Crystal	Symmetry	Case	Theory	Remark	Result
Na3CuTa4O12	P42/nmc	(101) surface	DFT-r2SCAN	-	surface energy σ 1.33 J m⁻²
Ta3N	I4/mmm	-	DFT-r2SCAN	-	D_calc 15.73 g/cm³; energy relative to competing phases 140 meV per atom; cohesive energy of the solid 7.80 eV per atom; D(EF) 0.37 per eV per atom
tetragonal Sn(110)/cubic NaBr(100)	-	-	r2SCAN+rVV10 with HSE06 band edges	this method failed a lab check: a barrier's change between two metals on one substrate	n-type barrier height 2.83 eV; p-type barrier height 2.51 eV
Cmcm YSi(001) on I-42m Cu2ZnGeS4(001)	-	-	r2SCAN+rVV10 with HSE06 band edges	this method failed a lab check: a barrier's change between two metals on one substrate	n-type barrier height 0.663 eV; p-type barrier height 0.998 eV